Simulation summary

Formula & Symmetry & Functional & r2SCAN-calculated ε$_{inf}$ \\
\hline
CdAl2SnN4 & Pc & r²SCAN & 5.47 \\
Lu2O2(CO3) & Cmcm & r²SCAN & 3.55 \\
KTaSe2 & P63/mmc & r²SCAN & 11.02 \\
CdP$_{2}$H & C2/c, no. 15 & r²SCAN & 9.16 \\